Simulation summary

rev-vdW-DF2 predicts that cyclo[CCHCHCHCH] adsorbed on N/Ti-terminated TiN(100) has a shortest C-Ti distance (adsorbate C, surface Ti) of 2.14 Å, a longest C–C bond in the adsorbed species of 1.44 Å and a longest carbon-hydrogen bond length in the adsorbate of 1.10 Å.